We ran rev-vdW-DF2 on Nb2BaO6 (space group P4/mmm) (remark: doubtful) and found that its hole mass (harmonic mean over directions) is 1.397 m_e. We ran v2-sregTM on Ga2InAsSb2 (space group P3m1) (-1.2% (0001) biaxial strain) and found that its density of states within about 0.2 eV of the Fermi level is 0.059 states/eV per atom. When AuIr2La2 (space group Immm) is calculated with HSE, the computed band gap is 0.00 eV. We ran GGA-PBEsol on AgNi2Fe (space group R-3m) (remark: without LO-TO splitting) and found that its highest zone-center phonon frequency is 305 cm-1. We ran SG4 on AgAuPtTi (space group I-4m2) and found that its density of states within about 0.2 eV of the Fermi level is 0.978 states/eV per atom, its mean Fermi velocity is 1.587 10⁵ m/s, its Drude plasma energy (mean over directions) is 2.194 eV, its Drude plasma energy (in the basal plane) is 2.525 eV, its Drude plasma energy (along c) is 1.301 eV and its resistivity times mean free path, ρλ (mean over directions) is 24.05 10⁻¹⁶ Ω m². We ran PET-OMAD-S+D3(BJ) (machine-learned potential) on Al3Ga2InAs6 (space group P3m1) (+3% (0001) biaxial strain) and found that its lowest optical phonon at the zone centre (negative if imaginary) is 32.12 cm⁻¹. We ran GAM on Ga5FeLa (space group P4/mmm) (remark: not the ground state; doubtful) and found that its density of states within about 0.2 eV of the Fermi level is 0.529 states/eV per atom. When Na3HF2 (space group P-3m1) is calculated with TPSSh, the computed band gap is 4.79 eV.